Calculated properties

- adsorbate-free Ir(111), surface Ir atom (bonded to 9 Ir, and to Se of the adsorbate; 0.1 Å above the adsorbate-free surface's top heavy atom) beside intact adsorbed H2Se, areal coverage of 0.98 per square nanometer: PBEsol ΔSCF on r2SCAN+rVV10 geometries (remark: its lab check passed, but had no case like this; at best metastable, as a reacted form is lower) core-level Ir 4f7/2 binding energy (from the Fermi level, calibrated to one measured line) 60.64 eV, core-level Ir 4f7/2 binding-energy shift (relative to the substrate's own line) -0.17 eV